Simulation summary

compound	symmetry	theory	bulk elastic modulus [GPa]
SrCuPF	P4/nmm	r2SCAN	74
Nd2PdPtO5	P2/m	r2SCAN	156
K8Pd6Se13	R-3m	r2SCAN	28
SnLa₂S₅	Pbam, orthorhombic	r2SCAN	78
Zr₂B₂C	R-3m, rhombohedral	PBEsol	241
Sn4O3S	R3	r2SCAN+rVV10	40
CsAlC₂N₄	Fdd2, orthorhombic	r2SCAN	18
monoclinic WO₂	-	r2SCAN+U	243
CrInO₃	R-3, rhombohedral	r2SCAN	201
GaBO₃	Cmcm, orthorhombic	r2SCAN	186
IrPS	P2₁3, cubic	r2SCAN	205
AlMn₂	I4/mmm, tetragonal	r2SCAN	87
TiNi₆O₈	Fm-3m, cubic	r2SCAN+U+rVV10	182
NiSmB₄	Cmmm, orthorhombic	r2SCAN	196
MoKF₄	P2₁/c, monoclinic	r2SCAN	39
Ir₆CaSi₄	P-6m2, hexagonal	r2SCAN	247